Crystal & Case & Theory & Remark & Result \\
\hline
C replacing Si at the Σ3 (112)[1-10] symmetrical tilt grain boundary in C1 CoSi2 & 1 solute atom per 1.04 nm² & RPBE & not checked against measurements; the fracture surfaces are metastable & Rice-Wang change in the work of separation per solute atom (negative if embrittling) (solute at its most stable site on either fracture surface) -1.40 eV \\
chlorine-passivated Si(100)-2×1 surface with one chlorine atom on each dimer atom & etch step (*Ge)2(*GeCl)SiCl + HCl(g) → (*Ge)(*GeCl)SiCl2 + *GeH (HCl breaking the Si-Ge back bond; Ge in place of three of the site's Si neighbours), periodic slab with a lateral area of 1.18 nm² & HSE06-D3(BJ)//r2SCAN+rVV10 & r2SCAN+rVV10 missed its lab check on barriers; a higher saddle may lie on the way & activation barrier (from the adsorbed state) 1.80 eV; transition-state energy (relative to the separated reactants) 1.62 eV; reverse barrier 1.32 eV; overall barrier (largest rise from any state to a later one) 1.80 eV \\
a-Ga2O3 & one He atom, guest stationary in the most stable position of one cell, its centre 2.51 Å from the nearest atom of the empty glass, nearest guest–host pair He–O at 2.54 Å & r2SCAN+rVV10 & a learned potential made the glass & harmonic wavenumber of the guest with the glass held still (highest mode) 280 cm-1; harmonic wavenumber of the guest with the glass held still (2nd highest mode) 250 cm-1; harmonic wavenumber of the guest with the glass held still (3rd highest mode) 210 cm-1 \\
reaction Ir(CH2CHCHCH2)(Cp)* → Ir(Cp)* + CH2CHCHCH2* on Ir(211) & - & optB88-vdW//rev-vdW-DF2 & the same calculation in rev-vdW-DF2 missed its lab check & activation barrier from the adsorbed reactant 0.17 eV; energy of the transition state relative to the gas-phase reactant -4.12 eV \\